Calculated properties

HSE06 predicts that BaPd2 (P6/mmm) has a formation energy from the elements of -0.59 eV per atom.
r2SCAN gives ZrSi2Ge (I4/mmm) a formation energy from the elements of -0.11 eV per atom.
r2SCAN predicts that ordered Sn0.125Ge0.25Si0.625 (Pmm2) has a formation energy from the elements of 0.08 eV per atom.
vdW-DF3-opt2 predicts that Ba2MgH6 (Fm-3m) has a formation energy from the elements of -0.53 eV per atom.